DFT results

1. SiCl₂ on fluorinated m-HfO₂(1̄11), surface F density 18.3 × 10¹⁴ cm⁻², molecular adsorbate, areal density 0.76 nm⁻²: r2SCAN+rVV10 (remark: the surface is metastable, as it has a lower form) shortest Si_ads–F_surf bond distance 2.04 Å, largest Si-Cl bond length change upon adsorption 0.100 Å